| formula | case | theory | remark | mixing energy relative to isostructural Bi<sub>2</sub>Te<sub>3</sub> and Bi<sub>2</sub>S<sub>3</sub> sheets [meV atom⁻¹] |
|---|---|---|---|---|
| ordered Bi<sub>2</sub>Te<sub>0.5</sub>S<sub>2.5</sub> | two-dimensional structure | hybrid DFT (HSE06) | doubtful: it includes the strain energy of another functional's geometry | 50.13 |